When the reaction O-[C4H12NSi]* + Hf(NMe2)4 → O-Hf(NMe2)3* + [C4H12NSi]NMe2 (Hf(NMe2)4 = tetrakis(dimethylamido)hafnium) at a full inhibitor layer of bis(dimethylamino)dimethylsilane (bound by SiMe2(NMe2)2 + H* → SiC4H12N* + C2H7N; 2.0 per nm²), less one molecule per cell, on native oxide of molybdenum, modeled as amorphous MoO3 with 4.1 OH per nm² (surface cell area 1.46 nm², p = 10 Pa) is calculated with transition-state theory on rev-vdW-DF2//r2SCAN+rVV10 (remark: not checked against measurements; a structure isn't fully relaxed; from a constrained structure, not a true saddle; its electronic state is in doubt; may be too low, as electrons probably enter the slab's coarsely sampled conduction band; one patch of a glass that a learned potential made; other bonds change too; the separated products may be too high; with estimated vibrations), the base-10 logarithm of the per-site net rate in s⁻¹ at 150 °C, assuming no competing reactions is -9.5, the base-10 logarithm of the per-site net rate in s⁻¹ at 250 °C, assuming no competing reactions is -7.2 and the base-10 logarithm of the per-site net rate in s⁻¹ at 350 °C, assuming no competing reactions is -6.5.

When the reaction Si-H* + NiCp2 → Si-Ni(C5H5)* + CpH (NiCp2 = bis(cyclopentadienyl)nickel) on Si(100)-(2×1) with two H per dimer, one on each dimer atom (surface cell area 1.18 nm²) is calculated with rev-vdW-DF2//r2SCAN+rVV10 (remark: not checked against measurements), the reaction energy from the separated reactants to the adsorbed products is -0.36 eV and the overall energy change of reaction from isolated reactants to isolated products is -0.45 eV.

When the reaction O-H* + Co(iPr-amd)2 → O-Co(iPr-amd)* + HiPr-amd (Co(iPr-amd)2 = bis(N,N'-diisopropylacetamidinato)cobalt) on methylated amorphous SiO2 (a model of SiOCH), with 2.8 Si-CH3 and 1.4 OH per nm² (1.45 nm² cell, gas at 10 Pa) is calculated with transition-state theory on r2SCAN+rVV10 (remark: this method missed its lab check on sticking probabilities; one patch of a glass that a learned potential made; the slab may have a lower form), the base-10 logarithm of the per-site net rate in s⁻¹ at 150 °C, assuming no competing reactions is 4.1, the base-10 logarithm of the per-site net rate in s⁻¹ at 250 °C, assuming no competing reactions is 3.7, the base-10 logarithm of the per-site net rate in s⁻¹ at 350 °C, assuming no competing reactions is 2.5 and the base-10 logarithm of the per-site net rate in s⁻¹ at 450 °C, assuming no competing reactions is 1.6.

We ran transition-state theory on optB88-vdW//r2SCAN+rVV10 on the reaction Ru(EtCp)* + H2 → RuH(EtCp)* + H* (with that H on an atom that held the fragment) on amorphous TiO2 with 4.1 OH per nm², carrying the product of O-H* + Ru(EtCp)(NC4H4) → O-Ru(EtCp)* + pyrrole (1.46 nm² cell, gas at 10 Pa) (remark: not checked against measurements; one patch of a glass that a learned potential made; with estimated vibrations) and found that its base-10 logarithm of the unimolecular rate constant from the adsorbed state in s⁻¹ at 250 °C is 1.8.

We ran transition-state theory on rev-vdW-DF2//r2SCAN+rVV10 on the reaction O-H* + Hf(MeCp)2Me(OMe) → O-Hf(MeCp)2(OMe)* + CH4 (Hf(MeCp)2Me(OMe) = methoxo(methyl)bis(methylcyclopentadienyl)hafnium) at a full inhibitor layer of ethanol (bound by EtOH + OH* → C2H5O* + H2O; 5.9 per nm²) on amorphous HfO2 with 6.7 OH per nm² (1.19 nm² cell, gas at 10 Pa) (remark: not checked against measurements; a higher saddle may lie on the way; a surface atom is drawn up, over an unknown barrier; an unconfirmed saddle; one patch of a glass that a learned potential made; with estimated vibrations) and found that its base-10 logarithm of the unimolecular rate constant from the adsorbed state in s⁻¹ at 250 °C is -20.5.

When the reaction Ru(EtCp)2 → Ru(EtCp)* + EtCp* (Ru(EtCp)2 = bis(ethylcyclopentadienyl)ruthenium) on Co(0001) precovered with one monolayer of H in threefold fcc hollows (surface cell area 0.84 nm²) is calculated with rev-vdW-DF2//r2SCAN+rVV10 (remark: r2SCAN+rVV10 missed its lab check on barriers; a higher saddle may lie on the way; an unconfirmed saddle), the transition-state level, with the zero of energy at the separated reactants is 1.40 eV.

We ran transition-state theory on optB88-vdW//r2SCAN+rVV10 on methoxo(methyl)bis(methylcyclopentadienyl)hafnium adsorbed on a full inhibitor layer of aniline (bound by aniline → C6H6N* + ½ H2; 2.7 per nm²), less one molecule per cell, on bare W(110) (1.48 nm² cell, gas at 10 Pa) (remark: not checked against measurements; with estimated vibrations) and found that its log10 of the equilibrium fractional coverage of the molecular (non-dissociated) precursor state at 250 °C, ignoring its reactions is -3.4.

When the reaction Ru(tmm)(CO)3 → C7H5O3Ru* + H* (by C-H scission; Ru(tmm)(CO)3 = tricarbonyl(trimethylenemethane)ruthenium) at a full inhibitor layer of 1-hexene (bound by BuCHCH2 → C6H11* + ½ H2; 4.4 per nm²) on clean (0001) facet of Ru (surface cell area 1.57 nm²) is calculated with r2SCAN+rVV10 (remark: an unconfirmed saddle; the inhibitors move aside, over an unknown barrier), the reacting C–H bond distance at the saddle point is 1.40 Å, the reacting H–Ru bond distance at the saddle point is 1.78 Å and the reacting C–Ru bond distance at the saddle point is 2.25 Å.